LiCuGa₂Se₄ in I4̄ by vdW-DF → mean electron effective mass 0.12 m_e